| Crystal | Space group | Case | Theory | Remark | Result | measured |
|---|---|---|---|---|---|---|
| trigonal Te(10-11) surface | P3<sub>1</sub>21 | 9.5 Å slab | PBE | - | VBM depth below vacuum 4.5 eV | Te (P3121): ionisation energy 4.9 eV (photoemission threshold) |
| NbS<sub>2</sub>Se<sub>2</sub>W | P-6m2 | - | LDA | doubtful | D(E) averaged from about 0.4 eV below to about 0.4 eV above E<sub>F</sub> 0.415 states/eV per atom | - |
| ordered Sr<sub>0.5</sub>Ca<sub>0.5</sub>Br<sub>2</sub> | R-3m | - | rev-vdW-DF2 | - | electron effective mass m* 0.30 mₑ | - |
| Li<sub>2</sub>N<sub>2</sub>Zr | P-3m1 | neutral vacant zirconium site, 45-site supercell | revPBE | doubtful | cell spin magnetic moment 2.021 μ_B | - |
| AsGa<sub>2</sub>In<sub>3</sub>P<sub>4</sub>(010) surface | Imm2 | 8.1 Å slab | LDA | doubtful: it includes the strain energy of another functional's geometry | surface energy γ 0.8 J/m^2 | - |
| AgIn<sub>3</sub>Ni(11-20) surface | P3m1 | 7.0 Å slab | PBE | - | WF 4.2 eV | - |
| ordered Hf<sub>0.5</sub>Zr<sub>0.5</sub>Se<sub>2</sub> | P2<sub>1</sub>/m | - | r2SCAN | - | lattice parameter a 7.346 angstrom; b-axis length 3.951 angstrom; c 9.984 angstrom; crystallographic density D<sub>x</sub> 6.940 g/cm^3; average nearest-neighbor distance 2.696 angstrom; cell angle beta (conventional cell) 104.7 ° | - |
| AlGaN<sub>6</sub>Sr<sub>6</sub> | P-6 | - | PBE | - | bulk modulus K 59 GPa | - |
| hexagonal close-packed Ni(10-10) surface | - | 6.4 Å slab | PBEsol | - | average nearest-neighbor distance 2.387 angstrom; film thickness measured between the outermost atomic centers 4.691 angstrom; minimum nearest-neighbour distance 2.375 angstrom | - |
| NbSe2 | - | As substituting for Se in a sheet, under -0.75% of biaxial strain in its plane, 4.17% As | LDA | - | WF 5.7 eV | - |
| Al<sub>2</sub>In<sub>2</sub>N<sub>3</sub>P | Cm | - | PBEsol | - | minimum nearest-neighbour distance 1.866 angstrom | - |
| C<sub>2</sub>FSc<sub>3</sub>(11-20) surface | P-3m1 | 6.6 Å slab | vdW-DF2 | - | calculated smallest valence-to-conduction band gap at the same k-point 0.792 eV | - |
| 4H-Ge | P63/mmc | Al substituting for Ge (site 1 of 2), 1 in 32 | PBE | - | energy of substitution 0.2 eV | - |
| LiAgTa2O6 | R32 | - | PBE | - | volume per atom 12 Å^3/atom | - |
| Ge<sub>2</sub>O<sub>8</sub>SiSn | P2/m | - | PBE | - | bulk modulus K 209 GPa | - |
| Nd2AlGaO6 | R-3 | - | PBEsol | - | crystallographic density D<sub>x</sub> 7.344 g/cm^3; average nearest-neighbor distance 1.989 angstrom; lattice parameter a 5.392 angstrom; c 12.96 angstrom; mean interatomic distance between aluminum and its 6 nearest neighbouring atoms 1.891 angstrom; mean interatomic distance between gallium and its 6 nearest neighbouring atoms 1.963 angstrom | - |